Computed values

Ag diffusion along the coincidence interface of Ru(0001) with Ti-terminated TiN(111), matched at 16:13 surface cells, rotated by 13.9°, TiN strained by 0.3% and 0.3% | DFT (PBEsol) (remark: the same calculation in r2SCAN missed its lab check; an idealized interface) | activation energy for migration of the Ag–vacancy pair on Ru sites along [2-1-10]: 2.52 eV | activation energy for migration of the Ag–vacancy pair on Ru sites along [01-10]: 2.52 eV